Computed values

According to DFT-r2SCAN, BaMg₃Te₄ [P4/mmm, tetragonal] has an enthalpy of formation of -1.1 eV per atom.
At the MACE-MPA-0 (machine-learned potential) level, Mo2CrMn3 [R-3m] (+1% biaxial strain in the (0001) plane) (remark: without LO-TO splitting) shows a highest optical phonon frequency at Γ of 248 1/cm.
According to PET-MAD-S 1.6 (machine-learned potential), La₃AgAl₃Ge₂ [P-62m, hexagonal] has an elastic stiffness constant C44 of 48.67 GPa, a νH of 0.325, a longitudinal sound speed in the polycrystalline material of 4.129 km/s, a polycrystalline transverse sound velocity of 2.105 km/s and an elastic Debye temperature θD of 245.7 K.
At the r2SCAN+SOC level, HfCuAl [Immm, orthorhombic] shows a density of states within about 0.2 eV of the Fermi energy of 0.643 states/eV per atom.